Calculated properties

sodium strontium ruthenium oxide (NaSr$_{2}$RuO$_{6}$) (P2$_{1}$/c), neutral ruthenium vacancy defect, 40-atom simulation cell
functional: MS-PBEl
theoretical largest energy gap near the Fermi level: 0.286 eV
theoretical ε(lowest unoccupied) − ε(highest occupied): 0.000 eV

beta-MoSi2 (P6222)
functional: HISS
theoretical largest energy gap near the Fermi level: 0.683 eV
theoretical ε(lowest unoccupied) − ε(highest occupied): 0.683 eV

Ag2ZnGeTe4 (I-4), V substituting for Ge, 1 in 4
functional: r2SCAN+rVV10
theoretical largest energy gap near the Fermi level: 0.455 eV
theoretical ε(lowest unoccupied) − ε(highest occupied): 0.000 eV

In2GaAl3Sb6 (Pm), neutral O interstitial, 24-atom cell
functional: DD-RSH-CAM
theoretical largest energy gap near the Fermi level: 1.097 eV
theoretical ε(lowest unoccupied) − ε(highest occupied): 1.097 eV

ferroelectric lithium niobate, copper replacing lithium, with 25% copper
functional: evGW0@PBEsol
theoretical largest energy gap near the Fermi level: 3.137 eV
theoretical ε(lowest unoccupied) − ε(highest occupied): 3.137 eV
experiment: undoped LiNbO3 (R3c): band gap 4.0 eV (approximate)

MnZn2WO6 (R3), Cd substituting for Mn, 1 in 4
functional: HSE
remark: not the ground state
theoretical largest energy gap near the Fermi level: 2.803 eV
theoretical ε(lowest unoccupied) − ε(highest occupied): 2.803 eV
total magnetization of the cell: 15 Bohr magnetons
largest local magnetic moment (spin contribution): 4.344 Bohr magnetons

akimotoite (magnesium metasilicate)
functional: r2SCAN+rVV10
theoretical largest energy gap near the Fermi level: 7.118 eV
theoretical ε(lowest unoccupied) − ε(highest occupied): 7.118 eV
experiment: MgSiO3 (enstatite, Pbca): band gap 8.8 eV (300 K, normal-incidence specular reflectance)

barium molybdenum oxide (Ba$_{3}$MoO$_{6}$) (C2/m)
functional: PBE0
theoretical largest energy gap near the Fermi level: 4.061 eV
theoretical ε(lowest unoccupied) − ε(highest occupied): 4.061 eV

silver tetrabromomercurate (I$\bar{4}$2m), chlorine replacing bromine, 1-in-20 replacement
functional: DD-RSH-CAM
theoretical largest energy gap near the Fermi level: 3.890 eV
theoretical ε(lowest unoccupied) − ε(highest occupied): 3.890 eV

double perovskite La$_{2}$NiPtO$_{6}$
functional: HISS
theoretical largest energy gap near the Fermi level: 4.417 eV
theoretical ε(lowest unoccupied) − ε(highest occupied): 4.417 eV
largest local magnetic moment (spin contribution): 1.752 Bohr magnetons

lithium scandium bismuth oxide (LiSc$_{2}$BiO$_{6}$) (R3), neutral copper in an interstitial position, 40-atom simulation cell
functional: HSE
theoretical largest energy gap near the Fermi level: 2.209 eV
theoretical ε(lowest unoccupied) − ε(highest occupied): 2.209 eV
total magnetization of the cell: 1 Bohr magnetons
largest local magnetic moment (spin contribution): 0.736 Bohr magnetons

W2SSeTe2 (P3m1), neutral W vacancy (next to 3 S and 3 Te), 24-atom cell
functional: RS-DDH
remark: doubtful
theoretical largest energy gap near the Fermi level: 0.216 eV
theoretical ε(lowest unoccupied) − ε(highest occupied): 0.216 eV

chalcopyrite silver aluminum selenide
functional: DD-RSH-CAM
theoretical largest energy gap near the Fermi level: 2.814 eV
theoretical ε(lowest unoccupied) − ε(highest occupied): 2.814 eV
experiment: band gap 2.55 eV (chalcopyrite)

Ba2ZnAsSb (P21/m)
functional: PBEsol+U
theoretical largest energy gap near the Fermi level: 0.315 eV
theoretical ε(lowest unoccupied) − ε(highest occupied): 0.315 eV

Ga$_{3}$Al$_{2}$BAs$_{6}$ (C2)
functional: r2SCAN+D3(BJ)-ATM
theoretical largest energy gap near the Fermi level: 1.440 eV
theoretical ε(lowest unoccupied) − ε(highest occupied): 1.440 eV

Cd$_{7}$HgSe$_{7}$Te (P3m1)
functional: HSE
theoretical largest energy gap near the Fermi level: 0.615 eV
theoretical ε(lowest unoccupied) − ε(highest occupied): 0.615 eV